Calculated properties

formula, space group, system, method, result
rhombohedral Sc4Ru3Ga, "R-3m, rhombohedral", "Ru_Sc[0] (next to 1 Ga, 7 Ru and 6 Sc), 32-atom supercell", PBEsol, density of states within about 0.4 eV of the Fermi level 0.554 states/eV per atom
orthorhombic CaPt2GaSi, "Cmme, orthorhombic", "Fe_Pt (5-fold site), on 1 of 12 sublattice sites", PBEsol, density of states within about 0.4 eV of the Fermi level 0.571 states/eV per atom; spin polarisation near the Fermi level -5.09 %; net spin moment of the cell 1.361 μB; largest spin moment on one atom 1.280 μB
tetragonal ScNiCu, "I4mm, tetragonal", "Pd_Cu, on 1 of 9 sublattice sites", r2SCAN+rVV10, density of states within about 0.4 eV of the Fermi level 0.680 states/eV per atom
monoclinic TaIr8Al27, "Cm, monoclinic", near pair, HSEsol, density of states within about 0.4 eV of the Fermi level 0.122 states/eV per atom